Computed values

[DFT-r2SCAN] cubic antiperovskite Ca3GeO (Pm-3m): electron density of states mass = 0.27 m_e, effective density of conduction states at 300 K = 3.6e+18 per cm³, distance to the next conduction band = 0.00 eV, hole mass = 0.11 m_e, hole density of states mass = 0.32 m_e, effective density of valence states at 300 K = 4.5e+18 per cm³
[r2SCAN+U] GdMnGe2O7 (Cmme): electron density of states mass = 14 m_e, effective density of conduction states at 300 K = 1.3e+21 per cm³, distance to the next conduction band of its spin = 1.70 eV, hole mass = 2.3 m_e, hole density of states mass = 3.8 m_e, effective density of valence states at 300 K = 1.8e+20 per cm³
[DFT-r2SCAN] Ag1 As1 Ge2 O6 (C2/c): electron density of states mass = 1.5 m_e, effective density of conduction states at 300 K = 4.5e+19 per cm³, distance to the next conduction band = 0.79 eV, hole mass = 3.0 m_e, hole density of states mass = 3.3 m_e, effective density of valence states at 300 K = 1.5e+20 per cm³
[DFT-r2SCAN] KTlF3 (P-1): electron density of states mass = 0.93 m_e, effective density of conduction states at 300 K = 2.3e+19 per cm³, distance to the next conduction band = 2.92 eV, hole mass = 1.7 m_e, hole density of states mass = 4.8 m_e, effective density of valence states at 300 K = 2.7e+20 per cm³
[DFT-r2SCAN] K3 Na1 O9 Re2 (P6_3/mmc): electron density of states mass = 5.3 m_e, effective density of conduction states at 300 K = 3.1e+20 per cm³, distance to the next conduction band = 0.00 eV, hole mass = 5.4 m_e, hole density of states mass = 5.8 m_e, effective density of valence states at 300 K = 3.5e+20 per cm³
[DFT-r2SCAN] Ba1 O6 S2 Sr1 (C2/c): electron density of states mass = 3.8 m_e, effective density of conduction states at 300 K = 1.8e+20 per cm³, distance to the next conduction band = 0.06 eV, hole mass = 3.3 m_e, hole density of states mass = 5.7 m_e, effective density of valence states at 300 K = 3.4e+20 per cm³
[r2SCAN+rVV10] C14H15ClN4O (P-1): electron density of states mass = 10 m_e, effective density of conduction states at 300 K = 7.9e+20 per cm³, distance to the next conduction band = 0.12 eV, hole mass = 12 m_e, hole density of states mass = 12 m_e, effective density of valence states at 300 K = 9.9e+20 per cm³
[r2SCAN+U] F6 Fe1 Pd1 Rb1 (P312): electron density of states mass = 15 m_e, effective density of conduction states at 300 K = 1.5e+21 per cm³, distance to the next conduction band of its spin = 0.04 eV, distance to the conduction bottom of the other spin = 0.29 eV, hole mass = 16 m_e, hole density of states mass = 12 m_e
[r2SCAN+U] Cr1 O6 W2 (P3): electron density of states mass = 5.8 m_e, effective density of conduction states at 300 K = 3.5e+20 per cm³, distance to the next conduction band of its spin = 0.05 eV, distance to the conduction bottom of the other spin = 0.79 eV, hole mass = 3.3 m_e, hole density of states mass = 4.5 m_e
[DFT-r2SCAN] Nb1 O6 Te1 Tl1 (Ima2): electron density of states mass = 1.5 m_e, effective density of conduction states at 300 K = 4.6e+19 per cm³, distance to the next conduction band = 1.20 eV, hole mass = 3.0 m_e, hole density of states mass = 5.8 m_e, effective density of valence states at 300 K = 3.5e+20 per cm³
[r2SCAN+rVV10] Cl6 Fr2 Ga1 Tl1 (Fm-3m): electron density of states mass = 0.98 m_e, effective density of conduction states at 300 K = 2.4e+19 per cm³, distance to the next conduction band = 2.76 eV, hole mass = 0.78 m_e, hole density of states mass = 2.7 m_e, effective density of valence states at 300 K = 1.1e+20 per cm³
[r2SCAN+rVV10] Tl3Zn2Cl2F5 (I4/mmm): electron density of states mass = 0.72 m_e, effective density of conduction states at 300 K = 1.5e+19 per cm³, distance to the next conduction band = 0.78 eV, hole mass = 0.63 m_e, hole density of states mass = 3.0 m_e, effective density of valence states at 300 K = 1.3e+20 per cm³